DFT results

## monoclinic LaTa$_{3}$O$_{9}$ [P2$_{1}$/m], electrons
HSE06 with spin–orbit coupling results
highest power factor normalised by the relaxation time at room temperature: 8.7 ×10¹⁰ W/(m K² s)
highest power factor normalised by the relaxation time at 600 K: 22 ×10¹⁰ W/(m K² s)
highest power factor normalised by the relaxation time at 900 K: 35 ×10¹⁰ W/(m K² s)

## tetragonal LaB$_{2}$C$_{2}$ [P4/mbm], electrons
r2SCAN with spin–orbit coupling results
remark: The undoped crystal's own electrons and holes change the coefficient by 10 μV/K or more up to 10²¹ per cm³ at 300 K, up to 10²¹ at 600 K and up to 10²¹ at 900 K, and the second set's often at heavier doping and lower temperature too. Those values hang on the overlap, and on giving electrons and holes the same relaxation time. r2SCAN can close a real gap
highest power factor normalised by the relaxation time at room temperature: 0.64 ×10¹⁰ W/(m K² s)
highest power factor normalised by the relaxation time at 600 K: 2.5 ×10¹⁰ W/(m K² s)
highest power factor normalised by the relaxation time at 900 K: 5.7 ×10¹⁰ W/(m K² s)

## LaCuOSe [P4/nmm], electrons
r2SCAN with spin–orbit coupling results
(PF/τ)_max (600 K, abs(S) ≥ 100 μV/K): 12 ×10¹⁰ W/(m K² s)

## orthorhombic Au$_{3}$NbTe$_{2}$Se$_{2}$ [Cmm2], holes
HSE06 with spin–orbit coupling results
highest power factor normalised by the relaxation time at room temperature: 5.9 ×10¹⁰ W/(m K² s)
highest power factor normalised by the relaxation time at 600 K: 21 ×10¹⁰ W/(m K² s)
highest power factor normalised by the relaxation time at 900 K: 38 ×10¹⁰ W/(m K² s)

## cubic inverse perovskite Ca$_{3}$GeO, holes
HSE06 with spin–orbit coupling results
highest power factor normalised by the relaxation time at room temperature: 5.3 ×10¹⁰ W/(m K² s)
highest power factor normalised by the relaxation time at 600 K: 18 ×10¹⁰ W/(m K² s)
highest power factor normalised by the relaxation time at 900 K: 35 ×10¹⁰ W/(m K² s)

## monoclinic Sn$_{3}$S$_{4}$ [C2/m], holes
r2SCAN with spin–orbit coupling results
remark: The undoped crystal's own electrons and holes change the coefficient by 10 μV/K or more up to 10¹⁸ per cm³ at 600 K and up to 10¹⁹ at 900 K, and the second set's often at heavier doping and lower temperature too. Those values, of which some even have their sign reversed, hang on the gap, and on giving electrons and holes the same relaxation time. r2SCAN usually makes a gap too narrow. HSE06 gives these bands a gap of 0.73 eV
highest power factor normalised by the relaxation time at room temperature: 8.3 ×10¹⁰ W/(m K² s)
highest power factor normalised by the relaxation time at 600 K: 23 ×10¹⁰ W/(m K² s)
highest power factor normalised by the relaxation time at 900 K: 40 ×10¹⁰ W/(m K² s)

## orthorhombic BaCaSn [Pnma], holes
r2SCAN with spin–orbit coupling results
remark: The undoped crystal's own electrons and holes change the coefficient by 10 μV/K or more up to 10¹⁹ per cm³ at 600 K and up to 10²⁰ at 900 K, and the second set's often at heavier doping and lower temperature too. Those values, of which some even have their sign reversed, hang on the gap, and on giving electrons and holes the same relaxation time. r2SCAN usually makes a gap too narrow. HSE06 gives these bands a gap of 0.57 eV
highest power factor normalised by the relaxation time at room temperature: 8.4 ×10¹⁰ W/(m K² s)
highest power factor normalised by the relaxation time at 600 K: 16 ×10¹⁰ W/(m K² s)
highest power factor normalised by the relaxation time at 900 K: 21 ×10¹⁰ W/(m K² s)

## trigonal CaZn$_{2}$P$_{2}$ [P$\bar{3}$m1], electrons
r2SCAN with spin–orbit coupling results
remark: The undoped crystal's own electrons and holes change the coefficient by 10 μV/K or more up to 10¹⁸ per cm³ at 900 K, and the second set's often at heavier doping and lower temperature too. Those values hang on the gap, and on giving electrons and holes the same relaxation time. r2SCAN usually makes a gap too narrow. HSE06 gives these bands a gap of 1.51 eV
highest power factor normalised by the relaxation time at room temperature: 17 ×10¹⁰ W/(m K² s)
highest power factor normalised by the relaxation time at 600 K: 50 ×10¹⁰ W/(m K² s)
highest power factor normalised by the relaxation time at 900 K: 90 ×10¹⁰ W/(m K² s)